Calculated properties

Formula, Case, Functional, Remark, ¹⁷O NMR quadrupolar coupling parameter C_Q [MHz]
amorphous In-Ga-Zn oxide (In:Ga:Zn = 2:2:1), "O atom (bonded to 2 Ga and 1 Zn; 2.65 Å from the defect) at interstitial H (charge -1; as a hydroxyl; nearest metals Ga at 2.6 Å, In at 2.6 Å, Ga at 2.6 Å, In at 2.7 Å and Ga at 3.1 Å)", HSE06 on r2SCAN geometries, "such values missed their lab check; a learned potential made the glass; it may ionize in a larger cell; metals trap two of the electrons, and in HSE06 such forms are almost never as stable as charge +1", 5.36